Q: What does r2SCAN give for Ta₇NiLi₈O₂₄ in P1, no. 1?
A: The bulk modulus is 82 GPa.

Q: What does r2SCAN give for Si₃As₄ in P-43m, no. 215?
A: The bulk modulus is 66 GPa.

Task: estimate the r2SCAN result for Ga₈SiO₁₄ in Pmc2₁, no. 26.
Answer: bulk modulus 95 GPa

Task: estimate the r2SCAN result for CoFe₃Hf₂ in P6₃/mmc, no. 194.
Answer: bulk modulus 155 GPa

Task: estimate the r2SCAN+D4 result for PrO₄N in Pcca, no. 54.
Answer: bulk modulus 62 GPa

Q: What does r2SCAN give for Ga₅Rh₆Fe in Cmmm, no. 65?
A: The bulk modulus is 215 GPa.

Q: What does r2SCAN+D4 give for AlSiS in R-3m, no. 166?
A: The bulk modulus is 41 GPa.

Task: estimate the r2SCAN result for NbZrSrBaO₆ in P4mm, no. 99.
Answer: bulk modulus 173 GPa

Q: What does r2SCAN give for Al₂Co₁₅Pr₂ in R-3m, no. 166?
A: The bulk modulus is 145 GPa.

Q: What does r2SCAN give for MnPrO₄ in I4₁/amd, no. 141?
A: The bulk modulus is 121 GPa.

Q: What does r2SCAN give for GaHf6N3 in P21/m?
A: The bulk modulus is 172 GPa.

Task: estimate the r2SCAN result for Er₄P₃Te in P6₃/mmc, no. 194.
Answer: bulk modulus 89 GPa